single Mn adatom at a square-microfacet (A-type) step on the Ag(111) surface | RPBE (remark: the same calculation in r2SCAN+rVV10 missed its lab check on metal adatoms; the adatom is metastable, as it's lower once it enters or rearranges the surface) | E_ads at the step foot (vs. free atom, negative = bound) -2.042 eV
Zr monomer at a close-packed step on Al(100) | PBEsol (remark: the same calculation in r2SCAN+rVV10 missed its lab check on metal adatoms; the adatom is metastable, as it's lower once it enters or rearranges the surface) | E_ads at the step foot (vs. free atom, negative = bound) -5.878 eV
single Ni adatom at a square-microfacet (A-type) step on the Pd(111) surface | RPBE (remark: the same calculation in r2SCAN+rVV10 missed its lab check on metal adatoms; the slab's magnetism may be an artefact) | E_ads at the step foot (vs. free atom, negative = bound) -3.687 eV
isolated Zn(ads) at step B (triangular microfacet) of Au(111) | r2SCAN+rVV10 (remark: this method missed its lab check on metal adatoms) | E_ads at the step foot (vs. free atom, negative = bound) -2.100 eV